MoO₂F₂* on C₂H₅-precovered Mo(110), 3.6 C₂H₅ nm⁻², 1.12 nm² cell | rev-vdW-DF2 | shortest adsorbate-surface Mo-Mo bond length: 2.45 Å | shortest interfacial O–Mo bond, adsorbate O to surface Mo: 2.05 Å | length of the longest Mo-F bond within the adsorbed species: 1.94 Å | length of the longest Mo-O bond within the adsorbed species: 1.99 Å